Simulation summary

With r²SCAN, we obtain for YAgIn2 (space group I4/mmm) a shear modulus of 36.1 GPa, a Young's modulus of 92.2 GPa, a Poisson ratio of 0.28, a density of 7.70 g/cm³, a hydrostatic bulk modulus of 68.6 GPa and a universal anisotropy index of 0.52.
With r²SCAN, we obtain for SrAu<sub>2</sub>InAl intermetallic (space group I-4m2) a quadrupole coupling size (In) of 49.0 MHz, a highest NQR line (In) of 8.17 MHz, a field gradient Vzz (Al) of -0.74 ×10²¹ V/m², a field gradient's asymmetry (Al) of 0.00, a quadrupole coupling size (Al) of 2.62 MHz and a highest NQR line (Al) of 0.785 MHz.
With r²SCAN, we obtain for Nb6CrGa2 (space group P-62m) a field gradient Vzz (Cr) of 4.65 ×10²¹ V/m², a field gradient's asymmetry (Cr) of 0.00, a quadrupole coupling size (Cr) of 16.9 MHz, a highest NQR line (Cr) of 8.44 MHz, a field gradient Vzz (Ga) of 6.70 ×10²¹ V/m² and a field gradient's asymmetry (Ga) of 0.00.
With r2SCAN+rVV10, we obtain for C6H17GeN3S3 (space group P-1) a mean Bader basin volume (N) of 11.7 Å³, a mean Bader basin volume (H) of 5.4 Å³, a mean Bader basin volume (Ge) of 12.9 Å³, a mean Bader basin volume (C) of 7.7 Å³ and a mean Bader basin volume (S) of 33.1 Å³.
Calculations on Ca4AgGa (space group P4/mmm) with r²SCAN yield a states at the Fermi level per eV per atom of its element (Ca 3d) of 0.71, a states at the Fermi level per eV per atom of its element (Ag 4d) of 0.038, a states at the Fermi level per eV per atom of its element (Ga 4s) of 0.031 and a states at the Fermi level per eV per atom of its element (Ga 4p) of 0.66.
With r²SCAN, we obtain for Sn<sub>4</sub>P<sub>3</sub>O<sub>12</sub> (space group R3c) a calculated band gap of 0.00 eV.
Calculations on Ti4ZnSn (space group C2/m) with r²SCAN yield a calculated band gap of 0.00 eV.
Calculations on MgNiPdSn (space group F-43m) with r²SCAN yield an electrons per atom (filled shells, Ni 3d) of 9.1, a band centre from the Fermi level (filled shells, Ni 3d) of -1.59 eV, an electrons per atom (filled shells, Pd 4d) of 9.5, a band centre from the Fermi level (filled shells, Pd 4d) of -3.70 eV, an electrons per atom (filled shells, Sn 5s) of 1.5 and a band centre from the Fermi level (filled shells, Sn 5s) of -8.47 eV.
With r²SCAN, we obtain for SrSiF (space group R-3m) a hole mass (in the ab plane) of 2.7 m_e and a hole mass (along c) of 1.1 m_e.
Calculations on Pd<sub>8</sub>Au<sub>3</sub> intermetallic (space group C2/m) with r²SCAN yield a mean Bader charge (Pd) of 0.05 e and a mean Bader charge (Au) of -0.15 e.
With r²SCAN, we obtain for YFe<sub>2</sub>Ga<sub>3</sub> intermetallic (space group Cmcm) a largest spin moment within a sphere of 2.44 μB and a best other order less best altermagnet of -350 meV per magnetic atom.
With HSE06, we obtain for GaKSi<sub>3</sub>O<sub>8</sub> feldspar (space group P-1) a calculated band gap of 6.51 eV.
Calculations on LiAc<sub>3</sub>Cr<sub>2</sub>O<sub>9</sub> (lithium actinium chromium oxide) (space group C2) with r2SCAN+U yield a hole mass (along b) of 4.0 m_e, a hole mass (at 14° from [10−1]) of 9.0 m_e and a hole mass (at 5° from [101]) of 17 m_e.
With r²SCAN, we obtain for TaNi<sub>6</sub>Al intermetallic (space group P6<sub>3</sub>/mmc) a colour CIELAB (L*) of 82, a colour CIELAB (a*) of 1, a colour CIELAB (b*) of 0.00 and a colour CIELAB (C*) of 1.
With r²SCAN, we obtain for Ba3Au2Sn2 (space group C2/m) a field gradient Vzz (Sn) of 11.6 ×10²¹ V/m² and a field gradient's asymmetry (Sn) of 0.57.
With HSE06, we obtain for NaLuCl<sub>4</sub> (sodium lutetium chloride) (space group Pbcn) a calculated least direct gap of 6.51 eV and a calculated band gap with spin-orbit coupling of 6.43 eV.
With r2SCAN+rVV10, we obtain for ordered Mg<sub>0.2</sub>Cd<sub>0.8</sub>Se (space group R3m) a mean Bader basin volume (Mg) of 7.0 Å³, a mean Bader basin volume (Cd) of 22.1 Å³ and a mean Bader basin volume (Se) of 36.8 Å³.
Calculations on Sc2RuGe2 (space group P4/mbm) with r²SCAN (remark: elastically unstable) yield a density of 6.48 g/cm³.
With r²SCAN, we obtain for ThP2 (space group Pnma) a mean Bader charge (Th) of 2.03 e and a mean Bader charge (P) of -1.02 e.
With r²SCAN, we obtain for VCrFe intermetallic (space group P4/nmm) a magnetic moment of 0.00 μB/atom.
With r2SCAN shifted to the HSE06 gap, we obtain for Ca3InN3 (space group Cmcm) a refractive index at long wavelengths of 2.66, an electronic permittivity of 7.05, a refractive index at 589 nm of 2.99, a birefringence at long wavelengths of 0.683, a birefringence at 589 nm of 1.339 and an onset of direct absorption at 1 per μm of 0.99 eV.
Calculations on BeCrCm<sub>3</sub>S<sub>7</sub> (space group P6<sub>3</sub>) with r²SCAN yield a band centre from the valence band top (filled shells, S 3p) of -2.38 eV.
With r²SCAN, we obtain for Sc<sub>2</sub>MgPt<sub>2</sub> intermetallic (space group P4/mbm) a calculated band gap of 0.00 eV.
With r²SCAN, we obtain for Hf3RhZn2 (space group P4/mmm) a states at Fermi level with spin-orbit coupling of 0.39 per eV per atom and a cohesive energy with spin-orbit coupling of 4.83 eV/atom.
With r²SCAN, we obtain for TiRhIn (space group P4/mmm) a resistivity times mean free path along worst axis of 47.3 ×10⁻¹⁶ Ω m².
Calculations on Cs2Li2NpSe4 (space group C2/m) with r2SCAN+rVV10 yield a field gradient Vzz (Cs) of -6.66 ×10²¹ V/m², a field gradient's asymmetry (Cs) of 0.07, a quadrupole coupling size (Cs) of 0.552 MHz, a highest NQR line (Cs) of 0.118 MHz, a field gradient Vzz (Li) of -0.046 ×10²¹ V/m² and a field gradient's asymmetry (Li) of 0.77.
Calculations on Mn3P2 (space group C2/m) with r²SCAN yield a volume of 13.6 Å³/atom.
Calculations on Pd<sub>4</sub>CuAu<sub>4</sub> intermetallic (space group I4/mmm) with r²SCAN yield an interband ε2 (3 eV) of 9.9 and an interband ε2 (5 eV) of 4.9.
With r²SCAN, we obtain for Ni<sub>12</sub>Pd<sub>2</sub>Ge<sub>7</sub> (nickel palladium germanide) (space group P-6) a states at the Fermi level per eV per atom of its element (Ni 3d) of 0.35, a states at the Fermi level per eV per atom of its element (Pd 4d) of 0.16, a states at the Fermi level per eV per atom of its element (Ge 4s) of 0.054 and a states at the Fermi level per eV per atom of its element (Ge 4p) of 0.21.
With r2SCAN shifted to the HSE06 gap, we obtain for TlInF<sub>4</sub> (thallium indium fluoride) (space group C2/c) a refractive index at 589 nm (at 44° from a) of 1.71, a refractive index at 589 nm (along b) of 1.72 and a refractive index at 589 nm (at 27° from c) of 1.74.
Calculations on Ba2AuBi3 (space group Pmm2) with r2SCAN+rVV10 yield a shear modulus of 10.4 GPa, a Young's modulus of 28.5 GPa, a Poisson ratio of 0.37, a density of 8.40 g/cm³, a hydrostatic bulk modulus of 33.9 GPa and a universal anisotropy index of 3.0.
With HSE06, we obtain for Cs<sub>2</sub>KInI<sub>4</sub> (cesium potassium indium iodide) (space group P2/m) a calculated least direct gap of 3.66 eV, a calculated band gap with spin-orbit coupling of 3.44 eV and a calculated least direct gap with spin-orbit coupling of 3.56 eV.